First-principles data

Compound	Space group	System	Functional	Surface energy [J/m2]
In₂Cr₃F₈	P1̄, #2	(001) slab, terminated by In over F	r2SCAN+U+rVV10	0.1
Sc₅Bi₃S	P6₃/mcm, #193	(101̄0) slab, terminated by Bi over Sc	r²SCAN	0.8
Sr₂GeF₈	C2/m, #12	(010) slab, terminated by 2 F over Sr₂GeF₄	r²SCAN	0.3
NaCaIrH₆	F4̄3m, #216	(110) slab, terminated by 2 H over NaCaIrH₂	r²SCAN	0.6
WTeO6	R-3	(01-12) surface, ending in half a plane of O over 2 O and WTe	r²SCAN	1.0
Ca₃Ge₂As₄	P2₁/c, #14	(010) slab, terminated by Ca₂As₂ over Ge	r²SCAN	0.8
LaCuZn₂	Cmcm, #63	(001) slab, terminated by Zn over LaCu	r²SCAN	1.2
La₃Ga	Pm3̄m, #221	(111) slab, terminated by La₃Ga over La₃Ga	r²SCAN	0.8